Computed values

Formula & Symmetry & Method & Result \\
\hline
Hf2BiAs & P63/mmc & r²SCAN & average Bader charge of Hf 1.56 e; average Bader charge of Bi -1.24 e; average Bader charge of As -1.87 e \\
Sr5Cu3 & I4/mcm & r²SCAN & average Bader charge of Sr 1.10 e; average Bader charge of Cu -1.76 e \\
Ti$_{6}$PdSn$_{2}$ & P$\bar{6}$2m & r²SCAN & average Bader charge of Ti 1.00 e; average Bader charge of Pd -2.42 e; average Bader charge of Sn -1.78 e \\
SrMgAu$_{2}$In & I$\bar{4}$m2 & r²SCAN & average Bader charge of Sr 1.44 e; average Bader charge of Mg 1.50 e; average Bader charge of Au -1.52 e; average Bader charge of In 0.08 e \\
Cs3AgCa2F9 & C2/m & r²SCAN & average Bader charge of Cs 0.91 e; average Bader charge of Ag 1.27 e; average Bader charge of Ca 1.67 e; average Bader charge of F -0.81 e \\
Cu$_{2}$HgI$_{4}$ & P$\bar{4}$2m & r²SCAN+rVV10 & average Bader charge of Cu 0.38 e; average Bader charge of Hg 0.41 e; average Bader charge of I -0.29 e \\
GdCuOS & P4/nmm & r²SCAN & average Bader charge of Gd 2.07 e; average Bader charge of Cu 0.43 e; average Bader charge of O -1.34 e; average Bader charge of S -1.15 e \\
Ir$_{2}$AgZn$_{3}$ & Cmmm & r²SCAN & average Bader charge of Ir -0.77 e; average Bader charge of Ag -0.08 e; average Bader charge of Zn 0.54 e \\
Sr$_{2}$Ga & I4/mmm & r²SCAN+rVV10 & average Bader charge of Sr 1.06 e; average Bader charge of Ga -2.11 e \\
ThTe$_{2}$At$_{2}$ & C2/m & r²SCAN+rVV10 & average Bader charge of Th 2.00 e; average Bader charge of Te -0.46 e; average Bader charge of At -0.54 e \\
TlIn$_{5}$I$_{6}$ & C2/m & r²SCAN+rVV10 & average Bader charge of Tl 0.58 e; average Bader charge of In 0.63 e; average Bader charge of I -0.62 e \\
Ra$_{3}$CoO$_{5}$ & I4/mcm & r²SCAN+U & average Bader charge of Ra 1.60 e; average Bader charge of Co 1.65 e; average Bader charge of O -1.29 e \\
C$_{8}$H$_{5}$ClO$_{3}$ & P2$_{1}$/c & r²SCAN+rVV10 & average Bader charge of C 0.34 e; average Bader charge of H 0.22 e; average Bader charge of O -1.19 e; average Bader charge of Cl -0.21 e \\
Ac$_{3}$UO$_{6}$Cl$_{3}$ & P6$_{3}$/m & r²SCAN & average Bader charge of Ac 2.32 e; average Bader charge of U 2.91 e; average Bader charge of O -1.26 e; average Bader charge of Cl -0.78 e \\
Mg$_{4}$Al$_{5}$ & P6$_{3}$/mmc & r²SCAN & average Bader charge of Mg 1.41 e; average Bader charge of Al -1.13 e \\
CaMgTi$_{2}$O$_{6}$ & R3 & r²SCAN & average Bader charge of Ca 1.59 e; average Bader charge of Mg 1.76 e; average Bader charge of Ti 2.31 e; average Bader charge of O -1.33 e \\
Sr$_{2}$Zn$_{2}$Ga & C2/c & r²SCAN & average Bader charge of Sr 1.26 e; average Bader charge of Zn -0.77 e; average Bader charge of Ga -0.99 e \\
KAtCl4 & I4/mcm & r²SCAN+rVV10 & average Bader charge of K 0.87 e; average Bader charge of At 1.38 e; average Bader charge of Cl -0.56 e \\
Au8AlGe2 & Immm & r²SCAN & average Bader charge of Au -0.37 e; average Bader charge of Al 1.97 e; average Bader charge of Ge 0.50 e \\
BaAg$_{5}$ & P6/mmm & r²SCAN & average Bader charge of Ba 1.30 e; average Bader charge of Ag -0.26 e \\
SrO$_{2}$ & P4$_{2}$/mnm & r²SCAN & average Bader charge of Sr 1.64 e; average Bader charge of O -0.82 e \\
BaZnAsF & P4/nmm & r²SCAN & average Bader charge of Ba 1.56 e; average Bader charge of Zn 0.53 e; average Bader charge of As -1.23 e; average Bader charge of F -0.86 e \\
RbV$_{4}$Cl$_{11}$ & Pmma & r²SCAN+U+rVV10 & average Bader charge of Rb 0.90 e; average Bader charge of V 1.62 e; average Bader charge of Cl -0.67 e \\
Sc3P2 & Pnma & r²SCAN & average Bader charge of Sc 1.39 e; average Bader charge of P -2.08 e \\